| Crystal | Space group | Method | Remark | Result |
|---|---|---|---|---|
| Na2Li2PbO4 | C2/m | r2SCAN meta-GGA | - | hole mass (normal to the ab plane) 2.1 m_e; hole mass (along b) 3.6 m_e; hole mass (along a) 18 m_e |
| Al4Au3Ca2Cu | No. 115 | r2SCAN meta-GGA | metallic, and in good metals electrons carry most of the heat | bulk over shear modulus 3.72; longitudinal sound speed 4.08 km/s; transverse sound speed 1.82 km/s; mean sound speed 2.05 km/s; Debye temperature 226 K; minimum lattice thermal conductivity 0.59 W/(m K) |